Simulation summary

triclinic C3H7NO2 (P-1), under 1 GPa pressure / rVV10 (remark: doubtful: it relaxed to a cell whose proportions differ from the given one's by over 8%) / hole mass (harmonic mean over directions) 6.043 m_e
orthorhombic Al3 Ga2 P8 Sc3 (Cmm2), biaxial ε∥ = +0.8%, (001) plane / GGA-PBEsol / hole mass (harmonic mean over directions) 1.570 m_e / energy relative to the unstrained cell 0.659 meV/atom / mean in-plane stress, positive in tension 0.638 GPa
hexagonal Ba2 Cl2 P1 Tl1 (P-6m2) / GGA-PBEsol (remark: doubtful) / hole mass (harmonic mean over directions) 4.635 m_e
trigonal Al1 Cu2 Ga1 O4 (P-3m1) / LDA (remark: doubtful) / hole mass (harmonic mean over directions) 1.236 m_e
21H-silicon carbide, biaxial ε∥ = +2%, (0001) plane / GGA-PBEsol / hole mass (harmonic mean over directions) 0.571 m_e / energy relative to the unstrained cell 14.70 meV/atom / mean in-plane stress, positive in tension 10.96 GPa [experimental value: unstrained SiC (alpha, wurtzite, P63mc): hole mass = 1 m_e (300 K)]
monoclinic SnF4 (tin(IV) fluoride) (C2/c), under 1 GPa pressure / r2SCAN+D3(BJ) (remark: doubtful) / hole mass (harmonic mean over directions) 2.534 m_e
orthorhombic Mg1 N4 Sc2 Sn1 (Pmm2) / WC / hole mass (harmonic mean over directions) 0.233 m_e
trigonal Cd2 Mg1 Se3 (P3m1) / WC / hole mass (harmonic mean over directions) 0.240 m_e
trigonal Cd1 Cu1 Na1 S2 (P3m1), under 3 GPa pressure / HSE (remark: doubtful) / hole mass (harmonic mean over directions) 0.419 m_e
orthorhombic Li2Si3O7 (lithium trisilicate) (Pbcm), +1.6% [100] uniaxial strain / r2SCAN+rVV10 (remark: doubtful) / hole mass (harmonic mean over directions) 4.387 m_e
RbMgAs (P4/nmm) / r²SCAN / hole mass (harmonic mean over directions) 0.655 m_e / shear modulus (Hill average) 17.65 GPa / Young's modulus (Hill average) 43.36 GPa / elastic constant C11 68.08 GPa / elastic constant C12 8.62 GPa
orthorhombic Cd4 Mg1 Te7 Zn2 (Imm2), under uniaxial strain of +2% in the [100] direction, other dimensions fixed / GGA-PBEsol / hole mass (harmonic mean over directions) 0.190 m_e / energy relative to the unstrained cell 2.352 meV/atom / uniaxial stress, positive in tension 1.298 GPa